Computed values

| Compound | Symmetry | System | Method | Remark | e²qQ/h of ²⁷Al [MHz] | net unpaired spin inside the atomic Voronoi polyhedron [electrons] |
|---|---|---|---|---|---|---|
| wurtzite AlN | P63mc | Si on Al's site next to a vacancy of Al, charge +1, spin 3/2, about C1 symmetry, nucleus: Al with 4 N at 1.87 to 1.92 Å, 5.05 Å from the atom with the most spin | DD-PBE0 on HSE06 geometries | the ground state is unsure | -3.00 | 0.001 |
| alpha-Al2O3 | R-3c | Zn on Al's site next to a vacancy of O, charge 0, spin 1/2, about C1 symmetry, nucleus: Al with 5 O at 1.80 to 1.96 Å, 3.33 Å from the atom with the most spin | DD-PBE0 on HSE06 geometries | - | 5.06 | 0.105 |